Simulation summary

HSE06 run on B2CTe (space group I-42d) finished: volume per atom = 11.3 A^3/atom
SevenNet-l3i5 (machine-learned potential) run on CsLiZnTe2 (space group P3m1) finished: min. optical phonon freq. at Γ (imag. as negative) = 38.91 cm⁻¹